Relaxed structures from a DFT study of the aqueous cleavage of the Si-O bond of Si(CH3)(OH)2-OSiH3 (a cluster model of a low-k organosilicate) by acid hydrolysis with H3O⁺; no further explicit waters

They can include metastable forms and fragments. Learned potentials proposed many of the starting structures.

The reactants' complex (1 C, 11 H, 4 O and 2 Si atoms, charge +1, singlet), relaxed in B3LYP-D4 in a continuum of water:
18
pbc="F F F"
C -2.312 0.492 0.604
Si -0.775 0.733 -0.365
O 0.463 1.365 0.587
O -1.091 1.766 -1.594
O -0.11 -0.639 -0.917
Si 0.308 -2.229 -0.798
O 2.683 0.404 1.059
H -2.664 1.449 1.021
H -2.134 -0.206 1.437
H -3.109 0.079 -0.034
H 0.349 2.223 1.029
H 3.193 0.319 0.229
H 0.831 -2.665 -2.112
H -0.883 -3.032 -0.432
H 1.355 -2.384 0.241
H 2.577 -0.498 1.423
H -0.391 2.011 -2.219
H 1.71 0.812 0.839

The products' complex (1 C, 11 H, 4 O and 2 Si atoms, charge +1, singlet), relaxed in B3LYP-D4 in a continuum of water:
18
pbc="F F F"
C 1.662 1.728 -1.467
Si 1.245 0.134 -0.677
O 2.58 -0.792 -0.592
O -0.094 -0.627 -1.206
O -1.597 -0.021 1.615
Si -2.565 -1.294 1.043
O 0.706 0.381 0.941
H 1.971 1.566 -2.512
H 2.493 2.216 -0.933
H 0.791 2.401 -1.457
H 2.541 -1.694 -0.236
H -0.331 0.215 1.27
H -3.186 -0.916 -0.243
H -3.598 -1.554 2.067
H -1.632 -2.426 0.896
H 1.298 0.627 1.674
H -0.272 -0.728 -2.153
H -2.014 0.785 1.968

The reactants' complex (1 C, 11 H, 4 O and 2 Si atoms, charge +1, singlet), relaxed in B3LYP-D4 in a continuum of water:
18
pbc="F F F"
C 1.892 1.787 -0.657
Si 0.707 0.564 -0.008
O 1.351 -0.873 0.297
O 0.206 1.119 1.632
O -0.725 0.56 -0.732
Si -2.195 -0.093 -1.136
O -0.35 -2.826 0.751
H 1.434 2.788 -0.681
H 2.192 1.512 -1.68
H 2.793 1.822 -0.024
H 0.755 -1.66 0.487
H -0.418 1.862 1.764
H -1.978 -1.415 -1.765
H -3.013 -0.233 0.09
H -2.843 0.836 -2.087
H 0.808 1.07 2.402
H -0.071 -3.491 1.401
H -0.545 -3.33 -0.055

An intermediate (1 C, 11 H, 4 O and 2 Si atoms, charge +1, singlet), relaxed in B3LYP-D4 in a continuum of water:
18
pbc="F F F"
C -0.025 -1.309 1.432
Si -0.534 -0.377 -0.079
O -1.997 0.371 -0.16
O 0.497 -0.241 -1.356
O 0.346 1.251 0.542
Si 1.605 2.12 -0.251
O -1.45 -1.924 -0.841
H 1.074 -1.325 1.502
H -0.408 -0.798 2.33
H -0.395 -2.344 1.442
H -2.018 1.331 -0.032
H 0.409 -0.83 -2.119
H 1.875 3.241 0.673
H 1.093 2.601 -1.545
H 2.779 1.242 -0.385
H -0.966 -2.765 -0.93
H 0.092 1.561 1.431
H -1.977 -1.806 -1.653
